At the r2SCAN+rVV10 level, NaAlAs4 (Pnma) shows a net magnetic moment μ of 0.00 Bohr magnetons per atom. According to r2SCAN+rVV10, LiBe2GaSe4 (Pmn21) has a net magnetic moment μ of 0.00 Bohr magnetons per atom. At the r2SCAN+rVV10 level, C18H5 (P2/m) shows a net magnetic moment μ of 0.00 Bohr magnetons per atom. According to r2SCAN+U, KCuIn2O4 (P-3m1) has a net magnetic moment μ of 0.00 Bohr magnetons per atom. According to r2SCANh, In4Sn2RuSi2O9 (I4/mmm) has a net magnetic moment μ of 0.00 Bohr magnetons per atom. According to r2SCANh, CsCdP7 (R3) has a net magnetic moment μ of 0.00 Bohr magnetons per atom. According to r2SCAN+rVV10, MgIn2S4 (R-3m) has a net magnetic moment μ of 0.00 Bohr magnetons per atom. According to r2SCANh, SrLaNi2O6 (Fm-3m) (remark: the magnetic order is undecided) has a net magnetic moment μ of 0.10 Bohr magnetons per atom. At the r2SCAN level, CdZnAs4 (Pc) shows a net magnetic moment μ of 0.00 Bohr magnetons per atom. At the r2SCAN+rVV10 level, Ba9O8 (I4/mmm) shows a net magnetic moment μ of 0.00 Bohr magnetons per atom. At the r2SCAN+rVV10 level, MgNb2O4 (Pmma) shows a net magnetic moment μ of 0.00 Bohr magnetons per atom. According to r2SCAN+rVV10, Cs2NaZrTeI5 (I4) has a net magnetic moment μ of 0.00 Bohr magnetons per atom. According to HSEsol, CsHgScSe3 (Cmcm) has a net magnetic moment μ of 0.00 Bohr magnetons per atom. At the r2SCAN level, Cu3Zn2Ga (Pmma) shows a net magnetic moment μ of 0.00 Bohr magnetons per atom. At the HSE06 level, Ba2ZnTeO6 (Fm-3m) shows a net magnetic moment μ of 0.00 Bohr magnetons per atom. At the r2SCAN level, Ti4B4CO (R3m) shows a net magnetic moment μ of 0.00 Bohr magnetons per atom.